DFT results

## AlCl3 in P21/c, at 8 GPa
DFT-LDA results
electron band mass: 0.74 m₀

## C5H4N2O2 in P21/m, monoclinic, under 1 GPa
DFT-LDA results
remark: doubtful
electron band mass: 3.14 m₀

## Cs2TeAt6 in I4/mmm, tetragonal
DFT (r2SCAN) results
electron band mass: 0.19 m₀

## Al5CuSe6S2 in R3m, rhombohedral
BLYP results
electron band mass: 0.17 m₀

## Sr2CaSe3 in Cmcm, orthorhombic, +1.12% shear deformation between [001] and [010]
DFT (PBEsol) results
remark: doubtful
electron band mass: 0.50 m₀

## CI3F in Pnma, orthorhombic, under 3 GPa
r2SCAN+D3(BJ) results
remark: doubtful
electron band mass: 1.38 m₀

## SrGaTaO5 in C2/c, monoclinic, -0.75% [010] uniaxial strain
DFT (PBEsol) results
electron band mass: 0.68 m₀

## wolframite-type GaTaO4 in P2/c, monoclinic, (010) plane strained biaxially by -1%
hybrid DFT (HSE06) results
electron band mass: 0.86 m₀

## In2Te2ClBr in Cm, monoclinic
DFT-LDA results
electron band mass: 0.36 m₀

## Mg3SnSi2O8 in C2/m, monoclinic, (100) plane strained biaxially by +1%
DFT (r2SCAN) results
electron band mass: 2.31 m₀

## KNaMnH6 in P42/mmc, tetragonal
DFT (r2SCAN) results
remark: doubtful
electron band mass: 1.20 m₀

## Mg3WO6 in R3
DFT (PBEsol) results
electron band mass: 2.07 m₀

## C4H5N3O5 in P-1, triclinic, (001) plane strained biaxially by -3.6%
SOGGA results
remark: doubtful
electron band mass: 5.42 m₀

## ScInO3 in P2/m, monoclinic, constrained to the GaInO3 lattice
GAM results
electron band mass: 0.54 m₀

## C16H4Br4N4 in P-1, triclinic, (100) plane strained biaxially by +1.2%
HSEsol results
electron band mass: 3.43 m₀

## AgAlHfSe4 in I-4
DFT (PBEsol) results
electron band mass: 0.66 m₀

## C12H28NiP2Se4 in P21/c, monoclinic
rVV10 results
remark: doubtful
electron band mass: 2.23 m₀

## Ca2AgCuS2F2 in P-4m2, tetragonal
DFT (PBEsol) results
electron band mass: 0.33 m₀

## MgIn2SiO6 in R-3, on the lattice of MgY2SiO6
DFT (r2SCAN) results
electron band mass: 0.31 m₀

## C2H6Cl5SeTa in Cmc21, orthorhombic
rev-vdW-DF2 results
remark: doubtful
electron band mass: 5.15 m₀

## C6H2Br2N2O in P212121, orthorhombic, under 2 GPa
r2SCAN+D3(BJ) results
electron band mass: 3.36 m₀

## B2CSe in I-42d, tetragonal, constrained to the B2CS lattice
DFT (PBEsol) results
electron band mass: 0.30 m₀

## In2GaAlP4 in R3m, on the lattice of In2GaAlAs4
DFT (PBEsol) results
electron band mass: 0.05 m₀

## C22H10Cl4N2 in P-1, triclinic, under 2 GPa
PBEsol+D3(BJ) results
electron band mass: 1.63 m₀

## CH6N4O4 in P21/c, at 6 GPa
r2SCAN+D4 results
electron band mass: 3.41 m₀

## C12H16Cl4N2O6Pt in P-1, triclinic, under 8 GPa
DFT-LDA results
electron band mass: 0.90 m₀

## C18H16N4O2 in P-1, triclinic, under 2 GPa
DFT-LDA results
remark: doubtful
electron band mass: 6.14 m₀

## Ba2YNbO6 in Fm-3m, +0.5% uniaxial strain along [111]
GLLB-SC results
remark: doubtful
electron band mass: 0.83 m₀

## Mo3S4Se2 in Cm, +1.5% biaxial strain in the (001) plane
r2SCAN+D3(BJ) results
remark: doubtful
electron band mass: 0.69 m₀

## K2TiBr6 in I4/m, tetragonal
DFT-LDA results
remark: doubtful
electron band mass: 1.55 m₀

## C10H12N4O5Te in P1, triclinic
mBJ results
remark: doubtful
electron band mass: 5.33 m₀

## Mg2Zn3Se5 in Imm2, orthorhombic, constrained to the Mg2Zn3S5 lattice
DFT (r2SCAN) results
electron band mass: 0.18 m₀